At the r2SCAN level, Nb5Ag [Cmmm] (-3% uniaxial strain along [100]) shows an average volume per atom of 18 Å3/atom.
According to WC, CN$_4$Nb$_3$Ti$_2$ [P$\bar{6}$m2, #187] has an electronic DOS in a window of about ±0.2 eV centered on the Fermi energy of 0.526 states/eV per atom.
According to PET-OMat-S+D3(BJ) (machine-learned potential), ordered In$_{0.25}$Al$_{0.75}$Sb [I$\bar{4}$2m, #121] has a mean κ$_{lat}$ (T = 300 K) of 14.65 W/m·K, a κ$_L$ perpendicular to c at 300 K of 15.38 W/m·K, a c-axis lattice thermal conductivity at 300 K of 13.19 W/m·K and an orientation-averaged phonon thermal conductivity at 300 K for isotopically pure material of 14.75 W/m·K.
At the PBEsol level, BeCdSSe [Pmn2$_1$, #31] (+2.4% biaxial strain in (001), no Poisson relaxation) shows an ε$_s$ of 10.